Simulation summary

Rh2Ge (Pnma) by r2SCAN meta-GGA (remark: metallic, and in good metals electrons carry most of the heat) -> electronic thermal conductivity by Wiedemann Franz at 300 K 12 W/(m K), bulk over shear modulus 2.95, longitudinal sound speed 5.39 km/s, transverse sound speed 2.60 km/s, mean sound speed 2.93 km/s, Debye temperature 362 K, minimum lattice thermal conductivity 1.0 W/(m K)
ScPt6Al (P4/mmm) by r2SCAN meta-GGA -> formation energy -0.9 eV/atom
CrMnPtZn (F-43m) by r2SCAN meta-GGA -> interband ε2 (3 eV) 11, interband ε2 (5 eV) 5.8
Ba2BiSb (Amm2) by r2SCAN+rVV10 -> mean Bader charge (Ba) 1.24 e, mean Bader charge (Bi) -1.22 e, mean Bader charge (Sb) -1.26 e
C8H18F6O6P2S2 (R-3m) by r2SCAN+rVV10 -> field gradient Vzz (S) 2.73 ×10²¹ V/m², field gradient's asymmetry (S) 0.00, quadrupole coupling size (S) 4.58 MHz, highest NQR line (S) 2.29 MHz, field gradient Vzz (F) 27.3 ×10²¹ V/m², field gradient's asymmetry (F) 0.00
PtAuCl4 (P-1) by r2SCAN+rVV10 -> energy above hull 73 meV/atom, cohesive energy 2.99 eV/atom, density 6.24 g/cm³, formation energy with spin-orbit coupling -0.454 eV/atom
La2Pd5Cu5 (Pmmm) by r2SCAN meta-GGA -> nearest neighbours (Cu–Cu) 2.55 Å, nearest neighbours (Pd–Cu) 2.61 Å, nearest neighbours (La–Pd) 2.94 Å
LaRhAgSn2 (P4/nmm) by r2SCAN meta-GGA -> electrons per atom (filled shells, La 5d) 2.1, band centre from the Fermi level (filled shells, La 5d) -2.07 eV, electrons per atom (filled shells, La 4f) 0.2, band centre from the Fermi level (filled shells, La 4f) -1.45 eV, electrons per atom (filled shells, Rh 4d) 8.5, band centre from the Fermi level (filled shells, Rh 4d) -2.38 eV
La5NiGa2 (Pbam) by r2SCAN meta-GGA -> interband ε2 (0.5 eV) 84, interband ε2 (0.75 eV) 60, interband ε2 (1 eV) 40, interband ε2 (1.25 eV) 33, interband ε2 (1.5 eV) 26, interband ε2 (2 eV) 20
V2MnIr2CuAl2 (P-4m2) by r2SCAN meta-GGA -> resistivity times mean free path along worst axis 34.0 ×10⁻¹⁶ Ω m²
Pr2BiN (P4/nmm) by r2SCAN+rVV10 -> mean Bader charge (Pr) 1.70 e, mean Bader charge (Bi) -1.60 e, mean Bader charge (N) -1.81 e
MgFe2O5 (Cmcm) by r2SCAN+U -> energy above hull 156 meV/atom, density 4.07 g/cm³